## hydrogenated a-SiC containing 42 atom % H (Si40C44H60 supercell), reaction Si-H + H2 → Si-H + H2 of one molecule with one Si-H bond, at one 1.5 Å bond picked for a low product, with the attacked Si bonded to 1 H and 3 C, and the leaving H to 1 Si
r2SCAN+rVV10 results
remark: barely checked against measurements; the glass is a bond-switching model; other bonds change too; probably about 0.2 eV too low, to judge by coupled cluster on molecules
transition-state energy (relative to the free gas and the empty glass): 2.65 eV
activation barrier (from the molecule's lowest state beside the bond): 2.73 eV

## iPr-dad adsorbed on Al/Ni-terminated NiAl(110), iPr-dad: 1,4-diisopropyl-1,4-diazabutadiene
r2SCAN+rVV10//rev-vdW-DF2 results
remark: the same calculation in rev-vdW-DF2 missed its lab check
adsorption energy (negative if bound): -2.43 eV
formation energy (against CH4(g), NH3(g) and H2(g)): 6.97 eV

## amorphous GaZnO_x (Ga/Zn = 2/1), Zn atom (bonded to 4 O; 2.11 Å from the defect) at an O vacancy (charge 0; the missing O was bonded to 2 Ga and 2 Zn; nearest metals Ga at 1.4 Å, Ga at 1.6 Å, Zn at 2.1 Å, Zn at 2.6 Å and Ga at 3.4 Å)
LAK on r2SCAN geometries results
remark: such values missed their lab check; a learned potential made the glass
quadrupole coupling C_Q of ⁶⁷Zn: -26.2 MHz

## decomposition step of surface-bound cyclic C(CC)CHCHCHCHCH to cyclic C(CC)CCHCHCHCH plus adsorbed H on Ru(10-15)
harmonic transition-state theory on optB88-vdW//rev-vdW-DF2 results
remark: the same calculation in rev-vdW-DF2 missed its lab check on barriers
log10 of the forward rate constant in s⁻¹ (200 °C): 6.1
log10 of the forward rate constant in s⁻¹ (300 °C): 7.3
log10 of the forward rate constant in s⁻¹ (400 °C): 8.1
log10 of the backward rate constant in s⁻¹ (300 °C, per site at unit coverages): 6.8